Calculated properties

Q: What does ωB97X-D3(BJ) (ωB97X-V for some structures) give for the gas-phase reaction MoOF4 + C6H5OH → Mo(OC6H5)(OH)F4 (second reactant: a molecular model of a phenolic hydroxyl; surface modeled: an oxidised carbon mask, or a resist)?
A: The ΔS‡(298 K, 1 bar) relative to separated reactants on the singlet surface is -170.1 J/(mol K) and the change in zero-point energy on going from the free reactants to the singlet transition state is -7.9 kJ mol⁻¹.

Task: estimate the r²SCAN result for an In atom (with a share of the trapped electrons; neighbours O at 2.14, 2.19, 2.19 and 2.36 Å; nearest metal Ga at 2.74 Å; 3.66 Å from the defect) at interstitial H (charge -1; as a hydroxyl; nearest metals In at 2.7 Å, In at 2.8 Å, In at 2.8 Å, Ga at 2.8 Å and Ga at 2.9 Å) in amorphous InGaZnO4 of low density (4.75 g/cm³) (remark: not checked against measurements; a learned potential made the glass; it may ionize in a larger cell; metals trap two of the electrons, and in HSE06 such forms are almost never as stable as charge +1; includes a lasting rearrangement of the glass; without the cell's charged background, about 0.2 eV higher per unit of positive charge; with the core hole its sign may differ).
Answer: ΔEB(In 1s, initial state) with respect to the pristine-film In average 0.14 eV and In 1s BE shift (initial state only, same atom, defective minus pristine) -0.22 eV

Q: What does HSE06 (partly with r2SCAN force constants) + Boltzmann transport (3- and 4-phonon and isotope scattering) give for α-Ga2O3 (R-3c) (remark: not checked against measurements)?
A: The lattice thermal conductivity perpendicular to the c axis at 300 K is 14.2 W m-1 K-1 and the c-axis lattice thermal conductivity κL at 300 K is 15.6 W m-1 K-1.
Experiment gives Ga2O3 (β, C2/m) a thermal conductivity of 21 W/(m K).

Q: What does LDA on PBEsol geometries give for anti-site disordering in Mo3Al (Pm-3n) (long-range atomic order 0.75, ordered limit 1, random limit 0)?
A: The electronic density of states at the Fermi energy, N(EF) is 0.57 states/(eV atom) and the excess energy per atom over the defect-free crystal is 0.112 eV per atom.

Q: What does r2SCAN ΔSCF on r2SCAN+rVV10 geometries give for an N atom (bonded to N) of intact adsorbed N2 on Ir(111), with a quarter layer of O in fcc hollows (2×2) (coverage 0.98 per nm²)?
A: The N 1s XPS peak position on a Fermi-referenced binding-energy scale calibrated with one measured line is 398.98 eV.

Q: What does r2SCAN-D4//ωB97X-D3(BJ) give for the gas-phase EI fragmentation pathway InCl2(PH3) + e⁻ → [InCl2]⁺ + PH3 + 2e⁻ (remark: not checked against measurements)?
A: The thermodynamic threshold (T = 0 K) is 8.72 eV.

Q: What does r2SCAN+rVV10 give for the reaction O-H* + O-AlMe(OiPr)* → (O)2Al(OiPr)* + CH4 (later ligand exchange; following O-H* + AlMe2(OiPr) → O-AlMe(OiPr)* + CH4; the grafted Al is bonded to one O and one OH of the surface) on amorphous SiO2 with 4.1 OH per nm² (1.45 nm² cell) (remark: this method missed its lab check on barriers; a higher saddle may lie on the way; one patch of a glass that a learned potential made)?
A: The activation barrier is 0.87 eV.

Q: What does r2SCAN+rVV10 give for the reaction Si-O + H2 → Si-H + H-O of one molecule with one Si-O bond in PSG with a 1:8 P:Si atomic ratio (modeled as Si32P4O74) (one bond selected for low ETS, r = 1.63 Å, CN(attacked Si) = 4 O, CN(leaving O) = 2 Si, θ(Si–O–Si) = 132°) (remark: this method missed its lab check on reaction energies; the glass is a bond-switching model)?
A: The ΔG_rxn (25 °C, each gas at 1 bar) is 1.33 eV, the ΔG_rxn (400 °C, each gas at 1 bar) is 1.78 eV and the ΔG_rxn (900 °C, each gas at 1 bar) is 2.37 eV.

Task: estimate the r2SCAN+rVV10 result for wurtzite AlN with B on 16.7% of the cation sites ((0001) film at -2% biaxial strain, one quasi-random Al40B8N48 cell) (remark: this method missed its lab check).
Answer: high-frequency relative permittivity ε∞ perpendicular to c 4.28 and ε∞,∥ 4.56

Q: What does CCSD(T) with measured sublimation enthalpies and rev-vdW-DF2's formation energy of the solid give for the overall reaction TaF5(g) + (13/4) Si3H8(g) = TaSi2(s) + (5/4) SiF4(g) + (13/2) SiH4(g)?
A: The heat of reaction at 298 K (ΔH) is -4.52 eV.

Q: What does transition-state theory on ωB97M-V//r2SCAN+rVV10 give for the reaction AsH3(g) + H* → AsH2* + H2(g) (exchange with a surface group; the two bonds swap partners) at a surface Si atom that is rebonded to a step on hydrogen-passivated silicon (001) 2×1 surface having SB steps with rebonded edge atoms (surface supercell of 4.73 nm²) (remark: not checked against measurements; a lower path may exist)?
A: The base-10 logarithm of the per-site rate (s⁻¹, per free site) of barrier crossing from the gas at 1 Torr and 400 °C is -13.7, the base-10 logarithm of the per-site rate (s⁻¹, per free site) of barrier crossing from the gas at 1 Torr and 600 °C is -9.8, the base-10 logarithm of the per-site rate (s⁻¹, per free site) of barrier crossing from the gas at 1 Torr and 800 °C is -7.3, the base-10 logarithm of the per-site rate (s⁻¹, per free site) of barrier crossing from the gas at 1 Torr and 1000 °C is -5.6, the log10 of the surface reaction rate constant in s⁻¹, starting from the adsorbed state, at 400 °C is -6.7 and the log10 of the surface reaction rate constant in s⁻¹, starting from the adsorbed state, at 600 °C is -2.5.

Q: What does G0W0@r2SCAN + r2SCAN relaxation energies give for a Ta_i center in GaP (remark: a lower state may be missing; spin-orbit coupling matters here, and is left out; less sure for a partly filled d or f shell; not converged with the cell's size; not checked against measurements)?
A: The (-/0) thermodynamic transition level above the valence band edge is 2.03 eV.